First-principles data

## Al6MoRu2 [Fmmm, #69]
optB88-vdW results
electronic DOS in a window of about ±0.2 eV centered on the Fermi energy: 0.695 states/eV per atom

## CGd2N2O2 [P-3m1, #164], (0001) in-plane biaxial strain of +1.6%
GGA-PBEsol results
strain perpendicular to the (0001) plane: -1.227 %

## CdPb3S4 [Pmm2, #25]
PET-OMat-S (machine-learned potential) results
ΔHf: -0.52 eV/atom

## GeNi [P6_3/mmc, #194]
AM05 results
R at 589 nm: 57.70 %
index of refraction at 589 nm: 2.623
imaginary refractive index (589 nm): 3.417
index of refraction at 193 nm: 1.267
imaginary refractive index (193 nm): 2.354

## RhNiCu3Al5 [P4mm], +1% biaxial strain in the (100) plane
HSEsol results
electronic DOS in a window of about ±0.2 eV centered on the Fermi energy: 0.225 states/eV per atom
mean biaxial stress (tension positive): 1.059 GPa

## S2Se2Te2TiW2 [P3m1, #156]
r2SCAN+D3(BJ) results
V/N: 21.8 Å³/atom

## GaAlPAs [Pmm2], +1.5% biaxial strain in the (100) plane
DD-RSH-CAM results
theoretical band gap: 1.76 eV

## Fe2Nb3W [P4/mmm, #123]
GGA-PBEsol results
magnetic moment per atom: 0.27 μ_B/atom

## FeGaMnNb [P-43m, #215], in the unit cell of VMnFeGa
GGA-PBEsol results
remark: doubtful
electronic DOS in a window of about ±0.4 eV centered on the Fermi energy: 0.853 states/eV per atom

## As5Ga3In3P [R3, #146], uniaxial strain ε = -0.5% along [0001]
r²SCAN results
mean transverse normal strain: 0.115 %

## Si2WZr2 [P4/mbm, #127], (001) in-plane biaxial strain of +2.4%
GGA-PBEsol results
electronic DOS in a window of about ±0.2 eV centered on the Fermi energy: 0.337 states/eV per atom
total energy per atom referenced to zero strain: 19.89 meV atom⁻¹
mean biaxial stress (tension positive): 7.892 GPa

## O7Si2Ti2 [C2/m, #12], in the unit cell of Sc2Si2O7
GGA-PBEsol results
magnetic moment per atom: 0.18 μ_B/atom